At the Boltzmann equation in PET-MAD (on a structure that the potential relaxed and DFT didn't) level, half-Heusler GePtTi (#216) (temperature: 300) shows a phonon mean free path at 50% cumulative lattice thermal conductivity at 300 K (BTE, machine-learning potential) of 279.3 nm. At the Boltzmann equation in PET-OMAD (on a structure that the potential relaxed and DFT didn't) level, chalcopyrite copper aluminum ditelluride (temperature: 300) shows a phonon mean free path at 50% cumulative lattice thermal conductivity at 300 K (BTE, machine-learning potential) of 262.5 nm. According to Boltzmann equation in PET-MAD (on a structure that the potential relaxed and DFT didn't), CdP2Rb4 (#166) (temperature: 300) has a phonon mean free path at 50% cumulative lattice thermal conductivity at 300 K (BTE, machine-learning potential) of 13.3 nm. According to Boltzmann equation in PET-MAD (on a structure that the potential relaxed and DFT didn't), PdSiTe (#198) (temperature: 300, grain: 50) has a phonon mean free path at 50% cumulative lattice thermal conductivity at 300 K (BTE, machine-learning potential) of 141.4 nm and an average lattice thermal conductivity at 300 K for a grain size of 50 nm (BTE, machine-learning potential) of 5.2 W/(m K). At the Boltzmann equation in PET-MAD (on a structure that the potential relaxed and DFT didn't) level, FePS (#14) (temperature: 300, grain: 50) shows a phonon mean free path at 50% cumulative lattice thermal conductivity at 300 K (BTE, machine-learning potential) of 80.3 nm and an average lattice thermal conductivity at 300 K for a grain size of 50 nm (BTE, machine-learning potential) of 25.9 W/(m K). According to Boltzmann equation in PET-OMAD (on a structure that the potential relaxed and DFT didn't), marcasite-type ruthenium diantimonide (temperature: 300) has a phonon mean free path at 50% cumulative lattice thermal conductivity at 300 K (BTE, machine-learning potential) of 52.9 nm. According to Boltzmann equation in PET-MAD (on a structure that the potential relaxed and DFT didn't), As2O8PbZr (#82) (temperature: 300) has a phonon mean free path at 50% cumulative lattice thermal conductivity at 300 K (BTE, machine-learning potential) of 6.3 nm. According to Boltzmann equation in PET-MAD (on a structure that the potential relaxed and DFT didn't), HgK4P2 (#166) (temperature: 300) has a phonon mean free path at 50% cumulative lattice thermal conductivity at 300 K (BTE, machine-learning potential) of 20.3 nm. According to Boltzmann equation in PET-MAD (on a structure that the potential relaxed and DFT didn't), sodium germanate (Na2GeO3) (#36) (temperature: 300) has a phonon mean free path at 50% cumulative lattice thermal conductivity at 300 K (BTE, machine-learning potential) of 21.5 nm. According to Boltzmann equation in PET-OMAD (on a structure that the potential relaxed and DFT didn't), chalcopyrite CuBSe2 (I-42d) (temperature: 300) has a phonon mean free path at 50% cumulative lattice thermal conductivity at 300 K (BTE, machine-learning potential) of 82.7 nm. At the Boltzmann equation in PET-MAD (on a structure that the potential relaxed and DFT didn't) level, palladium dioxide (PdO2) (#58) (temperature: 300) shows a phonon mean free path at 50% cumulative lattice thermal conductivity at 300 K (BTE, machine-learning potential) of 52.7 nm. At the Boltzmann equation in PET-MAD (on a structure that the potential relaxed and DFT didn't) level, Ac2GaO6Rh (#148) (temperature: 300) shows a phonon mean free path at 50% cumulative lattice thermal conductivity at 300 K (BTE, machine-learning potential) of 3.7 nm.